Calculated properties

Task: estimate the r2SCAN result for monoclinic Co$_3$CuGe$_4$ (Pm).
Answer: density 8.26 g/cm³, energy above competing phases 46 meV/atom, cohesive energy 4.23 eV/atom and states at Fermi level 0.22 per eV per atom

Task: estimate the r2SCAN result for orthorhombic SiC (carborundum) (Cmc2$_1$).
Answer: density 3.19 g/cm³, energy above competing phases 36 meV/atom and cohesive energy 6.41 eV/atom
Measurements on SiC (hexagonal, P63mc) find a density of 3.2 g/cm³ (300 K). Measurements on SiC (phase not stated) find a cohesive energy of 1185 kJ/mol.

Q: What does HSE06 give for tetragonal BaCaAu$_4$O$_8$ (I-4)?
A: The computed band gap is 3.2 eV.

Q: What does HSE06 give for monoclinic Li$_4$CaLa$_2$Al$_2$N$_6$ (C2/m)?
A: The net magnetic moment is 0.0 μB per atom.